First-principles data

Compound	Case	Functional	Remark	ΔE$_B$(Hf 4f7/2) relative to the substrate line [eV]
am-HfO$_2$ with a surface OH concentration of 6.7 per nm²	surface Hf atom (bonded to 6 O, and to O of the adsorbate; 3.0 Å below the adsorbate-free surface's top heavy atom) beside the adsorbed product of the step O-Hf(C5H5)(NMe2)2* + H2O → O-Hf(C5H5)(NMe2)(OH)* + HNMe2 (earlier: HfCp(NMe2)3 binds at O-H and loses NMe2 as HNMe2), coverage 0.84 per nm²	HSE06 ΔSCF on r2SCAN+rVV10 geometries	its lab check passed, but had no case like this; one small patch, and a learned potential made the glass; the product may have lower forms; less sure for a transition metal in a compound	0.54